| Formula | System | Theory | Remark | Result |
|---|---|---|---|---|
| amorphous SiO2 with 4.1 OH per nm² | reaction O-[C6H15Si]* + MoO2Cl2 → O-MoOCl2(O[C6H15Si])* at a full inhibitor layer of butyl(dimethylamino)dimethylsilane (bound by SiMe2(nBu)(NMe2) + H* → SiC6H15* + C2H7N; 2.1 per nm²), less one molecule per cell,, 1.45 nm² cell | rev-vdW-DF2//r²SCAN+rVV10 | not checked against measurements; an unconfirmed saddle; one patch of a glass that a learned potential made; the slab has a lower form | ΔE‡ relative to the separated reactants 0.97 eV; barrier height measured from the adsorbed state 1.50 eV |
| bare ruthenium(0001) | reaction Hf(NEtMe)4 → Hf(NEtMe)3* + NEtMe* (Hf(NEtMe)4 = tetrakis(ethylmethylamido)hafnium) at a full inhibitor layer of (dimethylamino)trimethylsilane (bound by SiMe3(NMe2) → SiC5H14N* + ½ H2; 1.9 per nm²), 1.57 nm² cell | optB88-vdW//r²SCAN+rVV10 | not checked against measurements; from a constrained structure, not a true saddle; the inhibitors move aside, over an unknown barrier | ΔE‡ relative to the separated reactants 1.54 eV; barrier height measured from the adsorbed state 2.42 eV; TS energy on the inhibited surface relative to that on the uninhibited surface, each at its best site 3.85 eV |